clean W(110), dicarbonyl(methylcyclopentadienyl)(nitrosyl)molybdenum adsorbed on a full inhibitor layer of acetylacetone (enol) (bound by Hacac → C5H7O2* + ½ H2; 2.7 per nm²), surface cell area 1.48 nm²; rev-vdW-DF2//r2SCAN+rVV10 (remark: not checked against measurements); molecular adsorption energy (negative if bound): -0.50 eV
single Al atom on a freestanding h-BN sheet, one layer thick, with a divacancy; r2SCAN+rVV10 (remark: this method missed its lab check); binding energy (at its deepest site, against the free atom, positive if bound): 8.29 eV; energy relative to bulk Al (at its deepest site): -4.56 eV; energy relative to an adatom on the pristine sheet (at its deepest site): -7.99 eV
amorphous GaZnO_x (Ga/Zn = 1/1), Ga atom (bonded to 5 O; 3.79 Å from the defect) at an O vacancy holding one H (charge -1; as H on metal; the missing O was bonded to 2 Ga and 2 Zn; nearest metals Ga at 1.3 Å, Zn at 1.8 Å, Zn at 2.1 Å, Zn at 3.2 Å and Zn at 3.4 Å); r²SCAN (remark: not checked against measurements; a learned potential made the glass; metals trap two of the electrons, and in HSE06 such forms are almost never as stable as charge +1; without the cell's charged background, about 0.2 eV higher per unit of positive charge; with the core hole its sign may differ); initial-state Ga 1s binding-energy shift (relative to its element's mean in the defect-free film): -0.49 eV; initial-state Ga 1s binding-energy shift (relative to the same atom without the defect): -0.10 eV
charge-compensated Pb-doped HfO₂, space group Pbcn (No. 60), 9.38% cation-site doping, 4.69% of O sites vacant, zero pressure, one Hf₂₉Pb₃O₆₁ SQS; r2SCAN+rVV10 (remark: not checked against measurements); shortest edge of the pseudocubic cell: 4.965 Å; middle edge of the pseudocubic cell: 5.198 Å; longest edge of the pseudocubic cell: 5.625 Å
gas-phase reaction MoOCl4 + HOSiH2OSiH2OH → MoO(OSiH2OSiH2OH)Cl3 + HCl, second reactant: a molecular model of a pair of neighbouring silanols; surface modeled: silica; PW6B95-D3(BJ)//ωB97X-D3(BJ) (remark: not checked against measurements; the new group bends back onto the metal, which a surface may not allow); reaction enthalpy at 298 K: -60.5 kJ/mol
gas-phase reaction As(OiPr)3 → As(OH)(OiPr)2 + propene; PBE0-D3(BJ) (remark: not checked against measurements); activation enthalpy at 298 K (one step): 235.3 kJ/mol; activation entropy at 298 K and 1 bar (one step): 8 J/(mol K)
4H-SiC, vacancy–F complex (VC–FC), 4H polytype, charge -1, on the C site with 4 Si at 1.89 Å, atom: Si with 2 C at 2.19 to 2.20 Å, 3 Si at 2.31 to 2.44 Å and 1 F at 2.58 Å, 1.0 Å from the defect; PBEsol ΔSCF on r2SCAN geometries (remark: such values missed their lab check; the frozen core may make Si's shifts 10 to 20% too large); core-level Si 2p binding-energy shift (relative to the same site in the perfect crystal): -1.30 eV; core-level Si 2p binding-energy shift (relative to the mean over Si's sites in the perfect crystal): -1.28 eV
hydroxylated m-ZrO₂(1̄11) slab carrying 4.5 bridging OH per nm², bis(ethylbenzene)molybdenum adsorbed, surface cell area 1.33 nm²; transition-state theory on rev-vdW-DF2//r2SCAN+rVV10 (remark: not checked against measurements); Arrhenius activation energy of molecular desorption (250 °C): 0.80 eV; log10 of the rate constant of molecular desorption in s⁻¹ (150 °C): 9.0; log10 of the rate constant of molecular desorption in s⁻¹ (250 °C): 10.9; log10 of the rate constant of molecular desorption in s⁻¹ (350 °C): 12.1; log10 of the rate constant of molecular desorption in s⁻¹ (450 °C): 13.0
the reaction Al(CH3)F* → Al(CH3)* + F* on Al/Rh-terminated RhAl(110); optB88-vdW//rev-vdW-DF2 (remark: this method puts whole depositions too far uphill); reaction energy (each species adsorbed separately): 0.69 eV
CS + O⁻ channel of DEA to gaseous COS; r2SCAN-D4//ωB97X-D3(BJ) (remark: not checked against measurements); thermochemical threshold energy at 0 K: 5.85 eV
Hf₂Si₂O₅N₂ glass, reaction Si-N + HF → Si-F + H-N of one molecule with one Si-N bond, at one 1.78 Å bond picked for a low transition state and for a low product, with the attacked Si bonded to 3 O and 1 N, and the leaving N to 3 Si at angles of 116° and 120° to the bond, before the molecule comes; r2SCAN+rVV10 (remark: a learned potential made the glass); Bader charge of the attacked Si: 3.21 e; Bader charge of the leaving N: -2.30 e
the reactant complex of the gas-phase reaction MoOCl4 + SiH(OSiH3)3 → MoO(Si(OSiH3)3)Cl3 + HCl, singlet; second reactant: a molecular model of a hydride; surface modeled: silica; ωB97X-D3(BJ); Mo-Cl distance (bond that the reaction breaks): 2.28 Å; Mo-Cl Mayer bond order (bond that the reaction breaks): 1.12; H-Si distance (bond that the reaction breaks): 1.46 Å; H-Si Mayer bond order (bond that the reaction breaks): 0.99; Mo-Si distance (bond that the reaction forms): 3.65 Å; Mo-Si Mayer bond order (bond that the reaction forms): 0.00
amorphous In-Ga-Zn oxide (In:Ga:Zn = 1:1:2), O atom (bonded to 1 In, 1 Ga and 2 Zn; 3.55 Å from the defect) at interstitial H (charge -1; as a hydroxyl; nearest metals Zn at 2.3 Å, Zn at 2.5 Å, Zn at 2.6 Å, In at 2.9 Å and Zn at 2.9 Å); r²SCAN (remark: not checked against measurements; a learned potential made the glass; it may ionize in a larger cell; metals trap two of the electrons, and in HSE06 such forms are almost never as stable as charge +1; includes a lasting rearrangement of the glass; without the cell's charged background, about 0.2 eV higher per unit of positive charge; with the core hole its sign may differ); initial-state O 1s binding-energy shift (relative to its element's mean in the defect-free film): -0.37 eV; initial-state O 1s binding-energy shift (relative to the same atom without the defect): -0.10 eV
Ga₁₂PtY₄ in Im3̄m, No. 229, at the r2SCAN equilibrium geometry; r2SCAN+SOC + Boltzmann transport with a constant relaxation time (remark: the same calculation in r2SCAN missed its lab check on Hall coefficients for a constant mean free path); ordinary weak-field Hall coefficient at 295 K (negative if electron-like): 2.29 ×10⁻¹⁰ m³/C
gas-phase complex formed between MoO₂I₂ and HCHO prior to the addition step that gives Mo(HCOO)(OH)I₂, spin multiplicity 1; PBE0-D3(BJ)//ωB97X-D3(BJ) (remark: not checked against measurements); enthalpy at 298 K relative to the separated reactants: -24.6 kJ/mol
gaseous GeF4(thf), name: tetrafluoro(tetrahydrofuran)germanium; binary-encounter-Bethe (BEB) theory on Hartree-Fock orbitals with an ωB97M-V threshold (remark: not checked against measurements); total electron-impact ionization cross section at 12 eV: 0.0518 Å²; total electron-impact ionization cross section at 15 eV: 0.410 Å²; total electron-impact ionization cross section at 20 eV: 2.52 Å²; total electron-impact ionization cross section at 30 eV: 7.73 Å²; total electron-impact ionization cross section at 50 eV: 13.3 Å²; total electron-impact ionization cross section at 70 eV: 15.4 Å²